Simulation summary

Within hybrid DFT (HSE06), a Ge dangling bond bonded to two O atoms and one Ge atom near the interface between GeO2 and Ge(001) in model 2 (1.1 Å into the amorphous GeO2 from interface 1, total charge 0, reaction: Ge-H + H2O → Ge-OH + H2) (remark: one path at one site in one model; an end point may not be fully relaxed; the path dips below its end; not checked against measurements) is found to have a reaction energy ΔEr (EFS − EIS) of 0.40 eV.
an O dangling bond (backed by three Hf) near the interface of amorphous HfO2 on monolayer MoS2 (1.4 Å into the amorphous HfO2 from interface 2, total charge 0, reaction: O-H + H′2 → O-H′ + HH′) was studied in HSE06+D3(BJ) (remark: one path at one site in one model; not checked against measurements), where its reaction energy ΔEr (EFS − EIS) equals 0.00 eV.
Within DFT (r2SCAN), a Si dangling bond (backed by two Si and one Ge, a centre of the Pb family) near the interface of SiO2 on Si0.5Ge0.5(001) strained to Si (0.9 Å into the Si0.5Ge0.5 from interface 1, total charge 0, reaction: Si• + HF → Si-F + H) (remark: one path at one site in one model; the released atom ends up bonded, not free; an end point may not be fully relaxed; the path dips below its end; not checked against measurements) is found to have a reaction energy ΔEr (EFS − EIS) of -0.08 eV.
a Ge dangling bond (backed by two Ge and one O) near the interface of HfO2 on Ge(001) (0.4 Å into the Ge from interface 2, the lower (001) face of Ge against HfO2, total charge 0, reaction: Ge-H + H′2 → Ge-H′ + HH′) was studied in DFT (r2SCAN) (remark: one path at one site in one model; an end point may not be fully relaxed; the path dips below its start; not checked against measurements), where its reaction energy ΔEr (EFS − EIS) equals 0.00 eV.
V_O close to an interface of Si(001)/SiO2/La-doped HfO2 (1.8 Å into the amorphous HfO2 from interface 2, the first interface of SiO2 with HfO2, total charge 0, reaction: among the atoms of the O vacancy + H2, a step that breaks La-H, Hf-H and Hf-H and forms La-H, Hf-H and Hf-H) was studied in RPBE (remark: one path at one site in one model; not checked against measurements), where its reaction energy ΔEr (EFS − EIS) equals 0.00 eV.
Within hybrid DFT (HSE06), a Ga dangling bond back-bonded to three N atoms near the interface of SiO2 on the polar faces of GaN (0.7 Å into the GaN from interface 1, the Ga face, (0001), of GaN against SiO2, total charge 0, reaction: among the atoms of Ga-F + H2O, a step that breaks Ga-F, Ga-O and Ga-O and forms Ga-O, Ga-O and Ga-F) (remark: one path at one site in one model; not checked against measurements) is found to have a reaction energy ΔEr (EFS − EIS) of -1.47 eV.